| formula | space group | functional | mean electron effective mass [m_e] |
|---|---|---|---|
| BeCd2ZnSe4 (beryllium cadmium zinc selenide) | R3m, #160 | PBEsol | 0.10 |
| AuK3C4N4 | R3c, #161 | r2SCAN+D3(BJ)-ATM | 4.07 |